Computed values

With r²SCAN, we obtain for Zr2SnN [P6_3/mmc] a N(EF) with SOC of 0.42 per eV per atom.
Calculations on the 99Ru nuclear gamma resonance (NGR) spectrum of Rb3Ru2O6 [R3] with r²SCAN yield an average isomer shift relative to Ru metal of -0.11 mm/s.
Calculations on NaCaF3 [Pnma] with r²SCAN yield an energy above the convex hull of 70 meV/atom, a cohesive energy Ec of 4.82 eV/atom and a ρ of 2.80 g/cm3.
Calculations on Cs2ZnGeTe4 [I-42m] with r2SCAN+rVV10 yield a volume of 36.4 Å^3/atom.
With r²SCAN, we obtain for Mn3Fe2SiC [Cmcm] a formation energy of -0.15 eV/atom.
Calculations on Hf3N2 [P-3m1] with r²SCAN yield a free-carrier plasma energy without interband screening of 3.58 eV, a lowest bare plasma energy over all polarisations of 3.41 eV, a lowest plasmon excitation energy of 15.89 eV, a solar energy absorption of an opaque layer of 44 %, a T_lum (film thickness 10 nm) of 23 % and a width of the hyperbolic region of 0.00 eV.
With r²SCAN, we obtain for Mg8In2Ga3 [Cmmm] a calculated energy gap of 0.00 eV.
Calculations on V2WRu [P4/mmm] with r²SCAN yield an ε2^inter(3 eV) of 26 and an ε2^inter(5 eV) of 15.
Calculations on Ba2Eu2Sb2O [I4/mmm] with r2SCAN+rVV10 yield a Sb 5s PDOS per atom integrated over occupied states of 1.6, a normalized first moment of the occupied Sb 5s projected density of states about EF of -9.04 eV, a Sb 5p PDOS per atom integrated over occupied states of 4.4, a normalized first moment of the occupied Sb 5p projected density of states about EF of -2.21 eV, an O 2p PDOS per atom integrated over occupied states of 4.9 and a normalized first moment of the occupied O 2p projected density of states about EF of -4.32 eV.
With r²SCAN, we obtain for SrYRh6B4 [Pmmm] a plasma frequency of 3.43 eV, a Fermi-surface rms average of vF of 4.27 ×10⁵ m/s, an interconnect figure of merit ρλ of 19.8 ×10⁻¹⁶ Ω m², a lowest Drude plasma frequency of 2.86 eV, a Drude plasma energy (maximum over directions) of 4.20 eV and a ρλ product along the best axis of 13.7 ×10⁻¹⁶ Ω m².
Measurements on AgAlGeSe4 (phase not stated) find a band gap of 2.02 eV. With HSE, we obtain for AgAlGeSe4 [I-4] a calculated smallest direct gap of 2.60 eV and a calculated electronic band gap Eg with SOC included of 2.47 eV.
Calculations on LaMgN3 [P-1] with r²SCAN yield a single-crystal elastic constant C11 of 159 GPa, a single-crystal elastic constant C12 of 48.2 GPa, a single-crystal elastic constant C13 of 47.3 GPa, a single-crystal elastic constant C22 of 157 GPa, a single-crystal elastic constant C23 of 32.0 GPa and a single-crystal elastic constant C33 of 210 GPa.
Calculations on Tl2BiAsTe4 [P2/m] with r2SCAN+rVV10 yield a Bi-site Vzz of 3.48 ×10²¹ V/m², an asymmetry parameter η of the Bi EFG tensor of 0.19, an absolute value of the nuclear quadrupole coupling constant of bismuth of 35.5 MHz, a highest pure quadrupole resonance frequency of bismuth of 5.90 MHz, an As-site Vzz of -1.92 ×10²¹ V/m² and an asymmetry parameter η of the As EFG tensor of 0.84.
Calculations on SrIr3Ge2 [P6/mmm] with r²SCAN yield a volume of 17.7 Å^3/atom.
With r²SCAN, we obtain for BiScRuO6 [P-31c] a magnitude of the spin contribution to the ruthenium magnetic moment in the presence of SOC of 1.31 μ_B and a net spin magnetic moment including spin–orbit interaction of 2.18 μB per formula unit.
With r2SCAN+rVV10, we obtain for K2TcI6 (potassium hexaiodotechnetate(IV)) [P2_1/c] a magnetization M of 0.00 μB/atom.
Calculations on CsHgTaCl6 [P312] with r2SCAN+rVV10 shifted to the HSE06 gap yield a calculated excess of the optical onset over the energy gap of 0.04 eV, a threshold energy for direct absorption of 10 per micrometer of 2.24 eV, a 589 nm absorption coefficient due to k-conserving transitions of 0.00 per μm and an ideal solar cell efficiency for a 0.5 μm thick absorber with direct absorption only of 11.2 %.
With r²SCAN, we obtain for BaCuScSe3 [Cmcm] a normalized first moment of the occupied Se 4p projected density of states about the VBM of -3.00 eV.
Calculations on FrNiPdF5 [Imma] with HSE yield a largest magnitude of the magnetisation integrated over one Ni-centred atomic sphere of 1.76 μ_B.
Calculations on FeV2(PO4)3 [P-1] with r2SCAN+U yield a volume of 12.0 Å^3/atom.
Calculations on Sc5C [R-3m] with r²SCAN yield a G of 37.5 GPa, a Young's modulus (Y) of 95.0 GPa, a transverse contraction ratio of 0.27, a ρ of 3.02 g/cm3, a modulus of hydrostatic compression of 67.3 GPa and an A^U of 1.8.
With r²SCAN, we obtain for Sc3AuAl3Si2 [P-62m] an ε2^inter(3 eV) of 14 and an ε2^inter(5 eV) of 8.9.
With r²SCAN, we obtain for CaOs4Si2 [Cmmm] a density of states at the Fermi energy of 0.16 per eV per atom.
Calculations on InVF6 [P-31c] with r2SCAN+U yield a magnetic moment on the vanadium atom of 1.55 μ_B.
Calculations on Ni4Pt7 [P-1] with r²SCAN yield a mean Bader effective charge QB of Ni of 0.46 e and a mean Bader effective charge QB of Pt of -0.27 e.
Calculations on K2MgPuO6 [Fm-3m] with r2SCAN + spin-orbit coupling yield a r²SCAN energy gap with spin-orbit interaction of 0.25 eV.
With r2SCAN shifted to the HSE06 gap, we obtain for ZnVTeO6 [C2/c] a threshold energy for direct absorption of 1 per micrometer of 2.90 eV, a calculated excess of the optical onset over the energy gap of 0.15 eV, a threshold energy for direct absorption of 10 per micrometer of 2.95 eV, a 589 nm absorption coefficient due to k-conserving transitions of 0.00 per μm and an ideal solar cell efficiency for a 0.5 μm thick absorber with direct absorption only of 4.9 %.
Calculations on Hf4NbRh3 [Pmmm] with r²SCAN yield a formation energy of -0.68 eV/atom.
With r²SCAN, we obtain for NbCoPt2 [Pmmn] an average Bader volume per Nb atom of 11.9 Å³, an average Bader volume per Co atom of 11.0 Å³ and an average Bader volume per Pt atom of 18.0 Å³.
With r2SCAN+rVV10, we obtain for BaTa2Se6 [P-31m] a NN Ta–Se separation of 2.56 Å and a NN Ba–Se separation of 3.28 Å.
With r²SCAN, we obtain for Ca2N2I [C2/c] an average Bader volume per Ca atom of 13.5 Å³, an average Bader volume per N atom of 15.6 Å³ and an average Bader volume per I atom of 42.8 Å³.
With r²SCAN, we obtain for CuTaS2 [P6_3mc] a bulk-to-shear modulus ratio of 2.04, a P-wave velocity VP of 5.32 km s⁻¹, a transverse speed of sound of 2.90 km s⁻¹, a Debye velocity of 3.23 km s⁻¹, a T_Debye of 381 K and a minimal lattice thermal conductivity (k_min) of 0.97 W m⁻¹ K⁻¹.